PBEsol run on Ta5Cu4Ge4 (space group I4/m), (101) surface, 10.3 Å film finished: N(E) within ~0.2 eV of E_F = 0.481 states/eV per atom
vdW-DF2 run on Al3CuNi, (11-20) film, with a thickness of about 8 Å finished: N(E) within ~0.2 eV of E_F = 0.484 states/eV per atom